According to DD-PBE0 on HSE06 geometries, the S–Ge complex (SO–GeSi) in alpha-quartz silicon dioxide (charge +1, spin 1/2, about C1 symmetry, nucleus: S with 1 Si at 2.18 Å and 1 Ge at 2.25 Å, part of the defect and with the most spin) has a ³³S NQCC of -32.8 MHz and a site spin magnetisation (Voronoi-cell integration) of 0.872 electrons.